DFT results

| Formula | System | Functional | Remark | Result |
|---|---|---|---|---|
| O dangling bond (backed by two Hf) with F in place of the O near the interface of amorphous HfO2 on monolayer MoS2 | in the amorphous HfO2, 1.2 Å away from interface 1 | HISS | one site in one model; not checked against measurements | passivation reaction energy (negative if exothermic) exchanging atoms with F2 molecules and O2 molecules (Fermi level at mid-gap of monolayer MoS2) -3.23 eV |
| an O dangling bond (backed by three Hf) with F in place of the O near the interface of amorphous HfO2 on monolayer WS2 | 1.5 Å into the amorphous HfO2 from interface 2 | r2SCAN+rVV10 | one site in one model; not checked against measurements | passivation reaction energy (negative if exothermic) exchanging atoms with F2 molecules and O2 molecules (Fermi level at mid-gap of monolayer WS2) -2.34 eV |